Computed values

According to PBEsol, Cd$_{5}$Ru$_{6}$P (space group No. 71) has a volume of 15.6 Å³ per atom. At the LC-ωPBE level, Cs2PbF2Br2Cl2 (space group Fmmm) shows a calculated band gap of 7.77 eV.